Relaxed structures from a DFT study of a neutral Sb atom on Si's site in clean Si(001)-2×1, strained by −3.0% in its plane

They can include metastable forms and reference structures, such as a clean host or a free molecule. Learned potentials proposed many of the starting structures, and made any amorphous part.

A slab (H32SbSi223, net moment 1 μB), relaxed in r2SCAN+rVV10 with the first 64 atoms held:
256
Lattice="14.9135 0 0 0 14.9135 0 0 0 32.5" pbc="T T F"
H 1.111 1.864 6
H 2.618 1.864 6
H 4.839 1.864 6
H 6.346 1.864 6
H 8.568 1.864 6
H 10.074 1.864 6
H 12.296 1.864 6
H 13.803 1.864 6
H 1.111 5.593 6
H 2.618 5.593 6
H 4.839 5.593 6
H 6.346 5.593 6
H 8.568 5.593 6
H 10.074 5.593 6
H 12.296 5.593 6
H 13.803 5.593 6
H 1.111 9.321 6
H 2.618 9.321 6
H 4.839 9.321 6
H 6.346 9.321 6
H 8.568 9.321 6
H 10.074 9.321 6
H 12.296 9.321 6
H 13.803 9.321 6
H 1.111 13.049 6
H 2.618 13.049 6
H 4.839 13.049 6
H 6.346 13.049 6
H 8.568 13.049 6
H 10.074 13.049 6
H 12.296 13.049 6
H 13.803 13.049 6
Si 0 1.864 6.993
Si 3.728 1.864 6.993
Si 7.457 1.864 6.993
Si 11.185 1.864 6.993
Si 0 5.593 6.993
Si 3.728 5.593 6.993
Si 7.457 5.593 6.993
Si 11.185 5.593 6.993
Si 0 9.321 6.993
Si 3.728 9.321 6.993
Si 7.457 9.321 6.993
Si 11.185 9.321 6.993
Si 0 13.049 6.993
Si 3.728 13.049 6.993
Si 7.457 13.049 6.993
Si 11.185 13.049 6.993
Si 0 0 8.38
Si 3.728 0 8.38
Si 7.457 0 8.38
Si 11.185 0 8.38
Si 0 3.728 8.38
Si 3.728 3.728 8.38
Si 7.457 3.728 8.38
Si 11.185 3.728 8.38
Si 0 7.457 8.38
Si 3.728 7.457 8.38
Si 7.457 7.457 8.38
Si 11.185 7.457 8.38
Si 0 11.185 8.38
Si 3.728 11.185 8.38
Si 7.457 11.185 8.38
Si 11.185 11.185 8.38
Si 1.864 0 9.764
Si 5.592 0 9.772
Si 9.321 0 9.764
Si 13.049 0 9.772
Si 1.864 3.728 9.764
Si 5.593 3.728 9.772
Si 9.321 3.728 9.764
Si 13.049 3.728 9.772
Si 1.864 7.457 9.764
Si 5.593 7.457 9.771
Si 9.321 7.457 9.764
Si 13.049 7.457 9.772
Si 1.864 11.185 9.764
Si 5.593 11.185 9.771
Si 9.321 11.185 9.764
Si 13.049 11.184 9.771
Si 1.864 1.864 11.15
Si 9.321 1.864 11.15
Si 1.864 5.593 11.149
Si 9.321 5.593 11.149
Si 1.864 9.321 11.15
Si 9.321 9.321 11.15
Si 1.865 13.049 11.149
Si 9.32 13.049 11.149
Si 5.593 1.864 11.163
Si 13.049 1.864 11.164
Si 5.593 5.593 11.163
Si 13.049 5.593 11.163
Si 5.593 9.321 11.163
Si 13.05 9.321 11.164
Si 5.593 13.049 11.163
Si 13.048 13.049 11.162
Si 0.008 1.863 12.546
Si 3.721 1.865 12.545
Si 7.465 1.863 12.546
Si 11.177 1.865 12.546
Si 0.008 5.593 12.544
Si 3.721 5.593 12.544
Si 7.465 5.593 12.545
Si 11.177 5.593 12.546
Si 0.008 9.32 12.547
Si 3.721 9.322 12.545
Si 7.465 9.321 12.546
Si 11.177 9.322 12.546
Si 0.007 13.05 12.542
Si 3.721 13.048 12.545
Si 7.465 13.049 12.545
Si 11.176 13.049 12.545
Si 3.718 0 13.933
Si 7.474 -0.001 13.935
Si 11.174 -0.001 13.934
Si 0.01 3.729 13.934
Si 3.711 3.73 13.934
Si 7.467 3.728 13.934
Si 11.167 3.729 13.935
Si 0.017 7.455 13.936
Si 3.719 7.458 13.933
Si 7.476 7.456 13.935
Si 11.176 7.458 13.935
Si 0.011 11.188 13.932
Si 3.714 11.185 13.936
Si 7.467 11.185 13.935
Si 11.167 11.186 13.936
Si 0.014 14.911 13.935
Si 1.86 3.729 15.35
Si 5.588 3.729 15.297
Si 13.046 3.73 15.297
Si 5.597 7.458 15.296
Si 13.053 7.457 15.3
Si 1.86 11.187 15.348
Si 5.591 11.185 15.3
Si 13.047 11.188 15.295
Si 1.867 14.909 15.346
Si 5.596 14.911 15.297
Si 13.05 14.911 15.299
Si 9.315 3.729 15.351
Si 1.87 7.456 15.35
Si 9.327 7.458 15.352
Si 9.315 11.185 15.352
Si 9.326 14.911 15.352
Si 1.856 1.86 16.742
Si 5.589 1.863 16.673
Si 9.319 1.864 16.75
Si 13.044 1.865 16.674
Si 5.593 5.594 16.676
Si 13.048 5.592 16.679
Si 1.862 9.323 16.746
Si 5.598 9.32 16.679
Si 13.053 9.326 16.673
Si 5.595 13.05 16.681
Si 13.049 13.048 16.681
Si 1.864 5.593 16.751
Si 9.324 5.593 16.752
Si 9.324 9.321 16.753
Si 1.871 13.049 16.752
Si 9.322 13.048 16.754
Si 3.756 1.853 18.091
Si 7.416 1.858 18.1
Si 11.219 1.87 18.104
Si 14.871 1.862 18.098
Si 3.768 5.591 18.104
Si 7.42 5.599 18.101
Si 11.222 5.59 18.109
Si 14.876 5.598 18.104
Si 3.764 9.33 18.095
Si 7.424 9.319 18.11
Si 11.229 9.331 18.1
Si 14.878 9.322 18.102
Si 3.771 13.045 18.111
Si 7.421 13.05 18.109
Si 11.221 13.042 18.108
Si 14.883 13.049 18.101
Si 3.77 0 19.495
Si 7.379 0.002 19.5
Si 11.224 0.002 19.484
Si 14.84 0 19.49
Si 3.785 3.713 19.478
Si 7.415 3.728 19.478
Si 11.251 3.727 19.507
Si 14.859 3.727 19.483
Si 3.759 7.467 19.48
Si 7.389 7.454 19.505
Si 11.235 7.465 19.482
Si 14.832 7.461 19.497
Si 3.819 11.18 19.504
Si 7.43 11.185 19.497
Si 11.263 11.183 19.508
Si 14.885 11.186 19.49
Si 1.845 -0.001 20.771
Si 9.305 0.001 20.767
Si 1.867 3.724 20.759
Si 9.32 3.725 20.783
Si 1.842 7.466 20.768
Si 9.321 7.483 20.769
Si 1.895 11.184 20.773
Si 9.342 11.173 20.791
Si 5.607 3.688 20.957
Si 13.069 3.737 20.996
Si 5.558 7.49 20.977
Si 13.023 7.462 20.996
Si 5.636 11.173 20.999
Si 13.089 11.183 20.989
Si 5.568 14.909 21
Si 13.025 14.909 20.977
Si 1.862 1.867 22.136
Si 9.326 1.859 22.15
Si 1.826 5.591 22.118
Si 9.43 5.61 22.102
Si 1.881 9.323 22.15
Si 1.874 13.049 22.141
Si 9.331 13.054 22.136
Si 9.362 9.319 22.172
Si 5.435 5.575 22.311
Si 5.596 1.861 22.435
Si 13.059 1.858 22.4
Si 13.031 5.599 22.428
Si 13.054 9.327 22.421
Si 5.606 13.04 22.421
Si 13.059 13.052 22.407
Si 5.632 9.321 22.453
Si 0.093 1.741 23.702
Si 7.559 1.677 23.723
Si 3.627 1.989 23.703
Si 11.111 1.962 23.699
Si 3.568 5.468 23.693
Si 11.085 5.549 23.734
Si 0.078 5.713 23.698
Si 0.1 9.201 23.701
Si 7.603 9.194 23.739
Si 3.656 9.445 23.713
Si 11.108 9.4 23.713
Si 3.645 12.932 23.706
Si 11.105 12.936 23.695
Si 7.569 13.146 23.701
Si 0.101 13.162 23.698
Sb 7.508 5.72 23.819
Si 2.736 -0.001 24.447
Si 0.983 3.729 24.444
Si 2.725 7.474 24.448
Si 8.509 11.184 24.434
Si 8.61 3.548 24.529
Si 1.001 11.181 24.451
Si 10.194 14.902 24.454
Si 10.461 7.491 24.852
Si 3.181 3.729 25.249
Si 10.796 3.728 25.239
Si 0.529 7.455 25.239
Si 3.2 11.19 25.244
Si 10.698 11.184 25.216
Si 0.538 14.908 25.236
Si 7.996 14.862 25.264
Si 8.125 7.638 25.475

A slab (H32SbSi223, net moment 1 μB), relaxed in r2SCAN+rVV10 with the first 64 atoms held:
256
Lattice="14.9135 0 0 0 14.9135 0 0 0 32.5" pbc="T T F"
H 1.111 1.864 6
H 2.618 1.864 6
H 4.839 1.864 6
H 6.346 1.864 6
H 8.568 1.864 6
H 10.074 1.864 6
H 12.296 1.864 6
H 13.803 1.864 6
H 1.111 5.593 6
H 2.618 5.593 6
H 4.839 5.593 6
H 6.346 5.593 6
H 8.568 5.593 6
H 10.074 5.593 6
H 12.296 5.593 6
H 13.803 5.593 6
H 1.111 9.321 6
H 2.618 9.321 6
H 4.839 9.321 6
H 6.346 9.321 6
H 8.568 9.321 6
H 10.074 9.321 6
H 12.296 9.321 6
H 13.803 9.321 6
H 1.111 13.049 6
H 2.618 13.049 6
H 4.839 13.049 6
H 6.346 13.049 6
H 8.568 13.049 6
H 10.074 13.049 6
H 12.296 13.049 6
H 13.803 13.049 6
Si 0 1.864 6.993
Si 3.728 1.864 6.993
Si 7.457 1.864 6.993
Si 11.185 1.864 6.993
Si 0 5.593 6.993
Si 3.728 5.593 6.993
Si 7.457 5.593 6.993
Si 11.185 5.593 6.993
Si 0 9.321 6.993
Si 3.728 9.321 6.993
Si 7.457 9.321 6.993
Si 11.185 9.321 6.993
Si 0 13.049 6.993
Si 3.728 13.049 6.993
Si 7.457 13.049 6.993
Si 11.185 13.049 6.993
Si 0 0 8.38
Si 3.728 0 8.38
Si 7.457 0 8.38
Si 11.185 0 8.38
Si 0 3.728 8.38
Si 3.728 3.728 8.38
Si 7.457 3.728 8.38
Si 11.185 3.728 8.38
Si 0 7.457 8.38
Si 3.728 7.457 8.38
Si 7.457 7.457 8.38
Si 11.185 7.457 8.38
Si 0 11.185 8.38
Si 3.728 11.185 8.38
Si 7.457 11.185 8.38
Si 11.185 11.185 8.38
Si 1.864 0 9.764
Si 5.593 0 9.772
Si 9.321 0 9.764
Si 13.049 0 9.771
Si 1.864 3.728 9.764
Si 5.592 3.728 9.772
Si 9.321 3.728 9.764
Si 13.049 3.728 9.772
Si 1.865 7.457 9.764
Si 5.593 7.457 9.771
Si 9.321 7.457 9.764
Si 13.049 7.457 9.772
Si 1.864 11.185 9.764
Si 5.592 11.185 9.771
Si 9.321 11.185 9.764
Si 13.049 11.185 9.771
Si 1.865 1.864 11.15
Si 9.321 1.864 11.15
Si 1.865 5.593 11.149
Si 9.321 5.593 11.149
Si 9.321 9.321 11.15
Si 1.865 13.049 11.149
Si 9.32 13.049 11.149
Si 5.593 1.864 11.163
Si 13.049 1.864 11.164
Si 5.593 5.593 11.163
Si 13.049 5.593 11.163
Si 1.865 9.321 11.15
Si 5.593 9.321 11.163
Si 13.049 9.321 11.164
Si 5.593 13.049 11.163
Si 13.047 13.049 11.162
Si 0.009 1.864 12.546
Si 3.722 1.863 12.546
Si 7.465 1.864 12.546
Si 11.177 1.864 12.546
Si 0.008 5.593 12.544
Si 3.721 5.593 12.545
Si 7.465 5.593 12.545
Si 11.176 5.593 12.545
Si 0.008 9.321 12.545
Si 3.722 9.321 12.546
Si 7.465 9.321 12.546
Si 11.177 9.322 12.546
Si 0.007 13.048 12.542
Si 3.721 13.049 12.545
Si 7.465 13.048 12.545
Si 11.175 13.05 12.545
Si 3.714 -0.001 13.936
Si 7.466 -0.001 13.934
Si 11.166 -0.001 13.936
Si 0.017 3.729 13.934
Si 3.719 3.729 13.934
Si 7.475 3.728 13.935
Si 11.175 3.729 13.934
Si 0.01 7.456 13.933
Si 3.711 7.457 13.936
Si 7.466 7.457 13.935
Si 11.166 7.457 13.935
Si 0.016 11.186 13.934
Si 3.721 11.186 13.935
Si 7.474 11.185 13.936
Si 11.173 11.186 13.935
Si 0.011 14.911 13.931
Si 1.869 3.729 15.349
Si 5.597 3.729 15.297
Si 13.053 3.73 15.297
Si 1.859 7.456 15.35
Si 5.589 7.458 15.299
Si 13.045 7.458 15.296
Si 1.869 11.187 15.347
Si 5.599 11.188 15.301
Si 13.052 11.187 15.296
Si 1.86 14.908 15.347
Si 5.591 14.911 15.302
Si 13.047 14.911 15.294
Si 9.326 3.729 15.351
Si 9.314 7.458 15.352
Si 9.324 11.185 15.353
Si 9.314 14.912 15.352
Si 1.861 1.86 16.742
Si 5.595 1.866 16.677
Si 9.321 1.864 16.75
Si 13.051 1.862 16.67
Si 5.593 5.593 16.677
Si 13.048 5.595 16.676
Si 1.857 9.323 16.745
Si 5.591 9.323 16.679
Si 13.044 9.322 16.674
Si 5.6 13.049 16.686
Si 13.053 13.05 16.678
Si 1.863 5.592 16.751
Si 9.32 5.593 16.752
Si 9.317 9.321 16.753
Si 1.873 13.047 16.752
Si 9.321 13.049 16.754
Si 3.761 1.854 18.092
Si 7.421 1.869 18.106
Si 11.226 1.858 18.096
Si 14.877 1.861 18.097
Si 3.766 5.596 18.103
Si 7.419 5.592 18.105
Si 11.221 5.6 18.104
Si 14.874 5.589 18.103
Si 3.757 9.329 18.096
Si 7.416 9.327 18.109
Si 11.219 9.32 18.103
Si 14.87 9.324 18.099
Si 3.773 13.047 18.112
Si 7.426 13.046 18.118
Si 14.884 13.043 18.1
Si 11.224 13.051 18.102
Si 3.816 0.002 19.499
Si 7.43 0.007 19.496
Si 11.271 0 19.494
Si 3.755 3.719 19.474
Si 7.386 3.732 19.503
Si 11.228 3.725 19.477
Si 14.831 3.721 19.49
Si 3.789 7.468 19.485
Si 7.415 7.457 19.492
Si 11.256 7.461 19.502
Si 14.86 7.459 19.484
Si 3.772 11.181 19.502
Si 7.386 11.182 19.514
Si 11.222 11.187 19.488
Si 14.837 11.183 19.495
Si 14.887 14.909 19.484
Si 9.354 0.015 20.776
Si 1.839 3.722 20.764
Si 9.316 3.73 20.772
Si 1.867 7.464 20.762
Si 9.331 7.49 20.779
Si 1.844 11.183 20.774
Si 9.312 11.178 20.786
Si 1.893 14.911 20.77
Si 5.631 0.005 20.994
Si 5.552 3.698 20.973
Si 13.017 3.723 20.983
Si 5.603 7.497 20.975
Si 13.07 7.457 20.995
Si 5.57 11.174 21.009
Si 13.021 11.18 20.982
Si 13.09 14.901 20.98
Si 1.875 1.863 22.139
Si 1.814 5.594 22.118
Si 9.388 5.606 22.105
Si 1.86 9.318 22.144
Si 1.869 13.049 22.142
Si 9.329 13.059 22.132
Si 9.349 1.879 22.155
Si 9.313 9.331 22.177
Si 5.424 5.599 22.324
Si 5.604 1.862 22.436
Si 13.063 1.851 22.398
Si 13.023 5.583 22.412
Si 13.033 9.325 22.415
Si 13.051 13.04 22.41
Si 5.597 13.053 22.416
Si 5.611 9.32 22.461
Si 3.639 1.74 23.715
Si 11.133 1.702 23.717
Si 0.099 1.972 23.694
Si 7.579 1.962 23.709
Si 0.063 5.468 23.695
Si 3.552 5.717 23.698
Si 11.081 5.702 23.722
Si 3.628 9.192 23.707
Si 11.094 9.166 23.726
Si 0.08 9.437 23.697
Si 7.585 9.421 23.736
Si 0.093 12.924 23.7
Si 7.558 12.936 23.693
Si 11.091 13.129 23.694
Si 3.639 13.162 23.705
Sb 7.499 5.567 23.826
Si 2.704 3.712 24.445
Si 0.969 7.452 24.446
Si 2.733 11.179 24.449
Si 10.177 11.152 24.449
Si 0.997 14.904 24.449
Si 8.485 14.894 24.434
Si 10.236 3.677 24.452
Si 8.356 7.643 25.032
Si 0.507 3.722 25.233
Si 0.533 11.179 25.234
Si 7.982 11.207 25.229
Si 3.195 14.904 25.244
Si 10.676 14.871 25.243
Si 10.741 7.442 25.299
Si 3.166 7.456 25.252
Si 8.073 3.563 25.389

A slab (H32SbSi223, net moment 1 μB), relaxed in r2SCAN+rVV10 with the first 64 atoms held:
256
Lattice="14.9135 0 0 0 14.9135 0 0 0 32.5" pbc="T T F"
H 1.111 1.864 6
H 2.618 1.864 6
H 4.839 1.864 6
H 6.346 1.864 6
H 8.568 1.864 6
H 10.074 1.864 6
H 12.296 1.864 6
H 13.803 1.864 6
H 1.111 5.593 6
H 2.618 5.593 6
H 4.839 5.593 6
H 6.346 5.593 6
H 8.568 5.593 6
H 10.074 5.593 6
H 12.296 5.593 6
H 13.803 5.593 6
H 1.111 9.321 6
H 2.618 9.321 6
H 4.839 9.321 6
H 6.346 9.321 6
H 8.568 9.321 6
H 10.074 9.321 6
H 12.296 9.321 6
H 13.803 9.321 6
H 1.111 13.049 6
H 2.618 13.049 6
H 4.839 13.049 6
H 6.346 13.049 6
H 8.568 13.049 6
H 10.074 13.049 6
H 12.296 13.049 6
H 13.803 13.049 6
Si 0 1.864 6.993
Si 3.728 1.864 6.993
Si 7.457 1.864 6.993
Si 11.185 1.864 6.993
Si 0 5.593 6.993
Si 3.728 5.593 6.993
Si 7.457 5.593 6.993
Si 11.185 5.593 6.993
Si 0 9.321 6.993
Si 3.728 9.321 6.993
Si 7.457 9.321 6.993
Si 11.185 9.321 6.993
Si 0 13.049 6.993
Si 3.728 13.049 6.993
Si 7.457 13.049 6.993
Si 11.185 13.049 6.993
Si 0 0 8.38
Si 3.728 0 8.38
Si 7.457 0 8.38
Si 11.185 0 8.38
Si 0 3.728 8.38
Si 3.728 3.728 8.38
Si 7.457 3.728 8.38
Si 11.185 3.728 8.38
Si 0 7.457 8.38
Si 3.728 7.457 8.38
Si 7.457 7.457 8.38
Si 11.185 7.457 8.38
Si 0 11.185 8.38
Si 3.728 11.185 8.38
Si 7.457 11.185 8.38
Si 11.185 11.185 8.38
Si 1.864 0 9.764
Si 5.593 0 9.771
Si 9.321 0 9.764
Si 13.049 0.001 9.771
Si 1.864 3.728 9.764
Si 5.593 3.728 9.771
Si 9.321 3.728 9.764
Si 13.049 3.728 9.772
Si 1.864 7.457 9.764
Si 5.593 7.457 9.772
Si 9.321 7.457 9.764
Si 13.05 7.457 9.772
Si 1.864 11.185 9.764
Si 5.593 11.185 9.771
Si 9.321 11.185 9.764
Si 13.049 11.185 9.772
Si 1.864 1.864 11.149
Si 9.321 1.864 11.15
Si 1.864 5.592 11.149
Si 9.321 5.592 11.149
Si 1.864 9.321 11.149
Si 9.321 9.321 11.15
Si 1.864 13.049 11.149
Si 9.321 13.05 11.149
Si 5.593 1.864 11.163
Si 13.05 1.864 11.164
Si 5.593 5.592 11.163
Si 13.049 5.593 11.164
Si 5.593 9.321 11.163
Si 13.049 9.321 11.164
Si 5.593 13.049 11.163
Si 13.048 13.05 11.162
Si 0.009 1.864 12.547
Si 3.721 1.864 12.544
Si 7.465 1.863 12.545
Si 11.177 1.864 12.546
Si 0.008 5.591 12.546
Si 3.72 5.593 12.544
Si 7.465 5.592 12.545
Si 11.177 5.593 12.546
Si 0.008 9.321 12.546
Si 3.721 9.322 12.544
Si 7.465 9.321 12.546
Si 11.177 9.321 12.546
Si 0.007 13.049 12.543
Si 7.465 13.049 12.545
Si 3.721 13.05 12.545
Si 11.176 13.051 12.545
Si 3.713 0.001 13.935
Si 7.468 -0.001 13.935
Si 11.168 0 13.936
Si 0.016 3.728 13.937
Si 3.718 3.728 13.933
Si 7.476 3.728 13.935
Si 11.176 3.728 13.935
Si 0.009 7.456 13.934
Si 3.71 7.457 13.933
Si 7.467 7.456 13.934
Si 11.167 7.457 13.935
Si 0.015 11.187 13.934
Si 3.719 11.186 13.934
Si 7.475 11.185 13.935
Si 11.174 11.187 13.934
Si 0.011 14.911 13.934
Si 5.59 -0.001 15.299
Si 13.047 0 15.297
Si 5.597 3.726 15.295
Si 13.052 3.728 15.301
Si 1.86 7.457 15.35
Si 5.587 7.458 15.296
Si 13.045 7.455 15.298
Si 1.868 11.19 15.347
Si 5.597 11.187 15.298
Si 13.051 11.187 15.298
Si 1.861 14.911 15.349
Si 9.316 0 15.352
Si 1.87 3.728 15.35
Si 9.327 3.727 15.351
Si 9.316 7.456 15.351
Si 9.325 11.187 15.352
Si 1.861 1.861 16.747
Si 5.597 1.864 16.678
Si 13.05 1.862 16.678
Si 5.59 5.591 16.672
Si 13.047 5.593 16.68
Si 1.857 9.325 16.743
Si 5.591 9.322 16.675
Si 9.319 9.322 16.75
Si 13.044 9.321 16.675
Si 5.596 13.049 16.681
Si 13.053 13.051 16.677
Si 9.325 1.864 16.753
Si 1.863 5.592 16.75
Si 9.325 5.592 16.75
Si 1.872 13.05 16.753
Si 9.322 13.05 16.753
Si 3.764 1.852 18.096
Si 7.424 1.863 18.106
Si 11.225 1.858 18.108
Si 14.877 1.865 18.103
Si 3.766 5.592 18.102
Si 7.418 5.59 18.095
Si 11.221 5.592 18.111
Si 14.876 5.589 18.103
Si 3.758 9.331 18.092
Si 7.418 9.327 18.102
Si 11.218 9.315 18.105
Si 14.871 9.325 18.098
Si 3.773 13.05 18.112
Si 7.422 13.05 18.109
Si 11.225 13.055 18.103
Si 14.883 13.052 18.101
Si 3.82 0.001 19.505
Si 7.436 0 19.5
Si 14.883 0.001 19.492
Si 3.75 3.718 19.479
Si 7.386 3.732 19.491
Si 11.229 3.724 19.495
Si 14.825 3.727 19.497
Si 3.785 7.468 19.477
Si 7.421 7.455 19.479
Si 11.252 7.455 19.506
Si 14.858 7.459 19.482
Si 3.774 11.183 19.499
Si 7.381 11.185 19.501
Si 11.228 11.186 19.481
Si 14.842 11.188 19.49
Si 11.268 14.911 19.505
Si 1.894 0.001 20.772
Si 9.352 0.009 20.792
Si 1.835 3.72 20.771
Si 9.301 3.712 20.773
Si 1.866 7.462 20.757
Si 9.325 7.454 20.787
Si 1.848 11.186 20.772
Si 9.31 11.191 20.764
Si 5.639 0.004 20.999
Si 13.087 0.008 20.993
Si 5.558 3.694 20.965
Si 13.023 3.725 21.003
Si 13.069 7.447 20.996
Si 5.609 7.497 20.955
Si 5.574 11.185 21.005
Si 13.027 11.192 20.977
Si 1.873 1.86 22.149
Si 1.818 5.597 22.12
Si 9.438 5.576 22.121
Si 1.865 9.317 22.136
Si 9.331 9.331 22.137
Si 1.875 13.05 22.141
Si 9.335 13.043 22.146
Si 9.392 1.87 22.159
Si 5.419 5.604 22.3
Si 5.609 1.866 22.438
Si 13.036 1.859 22.431
Si 13.014 5.592 22.436
Si 5.603 9.316 22.439
Si 13.06 9.329 22.395
Si 13.059 13.049 22.407
Si 5.61 13.054 22.43
Si 3.646 1.74 23.716
Si 7.6 1.888 23.691
Si 11.094 1.889 23.741
Si 0.09 1.98 23.701
Si 0.067 5.472 23.699
Si 3.562 5.721 23.693
Si 3.63 9.196 23.704
Si 11.11 9.231 23.69
Si 0.094 9.439 23.698
Si 7.577 9.489 23.714
Si 0.101 12.934 23.698
Si 7.572 12.922 23.715
Si 3.646 13.169 23.707
Si 11.113 13.178 23.708
Sb 7.489 5.513 23.832
Si 11.08 5.561 23.763
Si 2.716 3.714 24.443
Si 0.98 7.451 24.445
Si 2.738 11.186 24.446
Si 0.997 0.004 24.452
Si 8.661 7.645 24.547
Si 10.199 11.207 24.458
Si 8.545 14.859 24.455
Si 8.544 3.524 25.076
Si 10.733 0.045 25.202
Si 0.522 3.728 25.234
Si 10.903 3.714 25.225
Si 10.844 7.44 25.22
Si 0.54 11.186 25.232
Si 3.198 14.908 25.248
Si 3.181 7.458 25.251
Si 7.999 11.206 25.271
